| Compound | System | Method | Remark | Result |
|---|---|---|---|---|
| amorphous SiO₂ surface bearing 4.1 OH per square nanometre | etch step (*O)2Si(OH)2 + HF(g) → (*O)SiF(OH)2 + *OH (HF breaking the Si-O back bond, with a neighbouring group of the surface as the proton's relay), Si site with initial Si–O bond lengths of 1.60, 1.63, 1.64 and 1.64 Å, cell area 1.45 nm² | r2SCAN+rVV10 | one patch of a glass that a learned potential made; one site of one small amorphous model; the surface is metastable, as it has a lower form | bond length of the newly formed Si–F bond in the product state 1.59 Å; length of the new O-H bond in the product (shorter of two) 0.96 Å; length of the new O-H bond in the product (longer of two) 0.97 Å |
| Si(100)-(2×1), with one F on each dimer atom | etch step (*Si)2(*SiF)Si• + CHF3(g) → (*Si)2(*SiF)SiF + CHF2(g) (the dangling bond taking F from CHF3), 1.18 nm² cell | r2SCAN+rVV10 | - | bond length of the newly formed Si–F bond in the product state 1.60 Å |